CoFe2V (P4/mmm); PW91 (remark: doubtful: it includes the strain energy of another functional's geometry); E_form: -0.05 eV atom⁻¹
PdNiGeSi (Pm); PBEsol; E_form: -0.47 eV atom⁻¹
HgZn3Cd8S2Se10 (P1); AM05 (remark: doubtful: it includes the strain energy of another functional's geometry); E_form: -0.56 eV atom⁻¹
Ni3Fe2Mn (Pmmm); PET-OMat-S (machine-learned potential); E_form: -0.04 eV atom⁻¹
ordered Hf0.5Zr0.5I4 (P2); PW91 (remark: doubtful: it includes the strain energy of another functional's geometry); E_form: -1.10 eV atom⁻¹
CdZn2Mg3Te6 (P31m); TPSS (remark: doubtful: it includes the strain energy of another functional's geometry); E_form: -0.66 eV atom⁻¹
PtSSe (P3m1), free-standing 2D crystal, number of layers: 1; SevenNet-0 (machine-learned potential) (remark: doubtful: it includes the strain energy of another functional's geometry); E_form: -0.35 eV atom⁻¹
CuSc3S3TeSe (P-6); PBE; E_form: -1.12 eV atom⁻¹
VTi5N6 (C2/m); PET-OMat-S (machine-learned potential); E_form: -1.66 eV atom⁻¹
PbO (Pmn21), free-standing 2D crystal, number of layers: 1; r2SCAN+D3(BJ) (remark: doubtful: it includes the strain energy of another functional's geometry); E_form: -1.24 eV atom⁻¹
ordered YSc1.5Al0.5N3 (C2/m); rVV10 (remark: doubtful: it includes the strain energy of another functional's geometry); E_form: -1.72 eV atom⁻¹
GeSb2SeTe3 (R3m); LDA (remark: doubtful: it includes the strain energy of another functional's geometry); E_form: -0.13 eV atom⁻¹